Compound  Space group  Case  Theory  Calculated max. energy gap near EF [eV]  Calculated HOMO-LUMO energy gap ΔEHL [eV]  experiment
iridium diphosphide (IrP2)  No. 14  Sb_{P} (site 2 of 2), 3.12% Sb  HSE  1.077  1.077  undoped IrP2 (arsenopyrite, P21/c): optical gap = 1.1 eV (single crystal, 295 K, contains 0.24 wt% Sn and 0.006 wt% Cu, optical absorption)
Rb3WO3F3  No. 146  S_{O}, 1 in 9  GGA-PBEsol  3.006  3.006  -